First-principles data

With MACE-MPA-0 (machine-learned potential), we obtain for GaInNAs in Pm a bulk modulus of 75 GPa.
Calculations on Nd2EuS4 in I-42d with PBE+U yield an energy of formation of -2.37 eV per atom.
With PBE, we obtain for Ni3Pt3Fe2 in Cmmm (+3% uniaxial deformation along [010], cell otherwise fixed) a net moment of 1.22 μB per atom.
Calculations on ordered CdSe0.5Te0.5 in P-3m1 with PBEsol yield a computed band gap of 0.00 eV.
With r2SCAN+D3(BJ), we obtain for NbMoS4 in P-3m1 (+1.6% biaxial strain in the (0001) plane) a volume of 19.1 Å³ per atom.
Calculations on LaYPt4Si4 in P4mm with PBEsol yield an energy of formation of -1.16 eV per atom.
With PBE, we obtain for Sn3CGe2 in I-4m2 (+1.5% biaxial strain in the (001) plane) a lattice constant a of 4.173 Å, a lattice constant c of 17.46 Å, a density of 5.607 g/cm³, a mean distance to the nearest neighbour of 2.505 Å, a shortest distance from Ge to its first shell of neighbours of 2.636 Å and a longest distance from Ge to its first shell of neighbours of 2.643 Å.
With PBEsol, we obtain for MnCo3 in Pm-3m (+0.5% equibiaxial strain in (001)) (remark: doubtful) a volume of 10.1 Å³ per atom.
With LDA, we obtain for Fe6PtMn in P4/mmm (remark: doubtful) a net moment of 0.86 μB per atom.
With PBE, we obtain for InGaMgO4 in R3m (+3% biaxial strain in the (0001) plane) a computed smallest direct gap of 2.069 eV.
Calculations on Ni6Pt5Mn in P4/mmm (-1% equibiaxial strain in (001)) with r²SCAN yield a strain normal to the (001) plane of 1.465 %.
Calculations on bronze-phase TiO2 with r²SCAN yield a bulk modulus of 200 GPa. As measured, TiO2 (rutile, P42/mnm) has a bulk modulus of 209 GPa (from high-pressure experiments).